[r²SCAN] ZrN in P63/mmc, no. 194, +0.5% uniaxial deformation along [0001] (remark: without LO-TO splitting): maximum zone-center phonon frequency (no LO-TO splitting) = 461 cm^-1
[GGA-PBE] AlAsO4 in I-4, +0.8% biaxial strain in the (001) plane: computed smallest direct gap = 4.489 eV